{"compound": "Sr-åkermanite (Sr2MgSi2O7)", "space_group": "P-421m", "method": "HSE06", "calculated least direct gap [eV]": 6.62}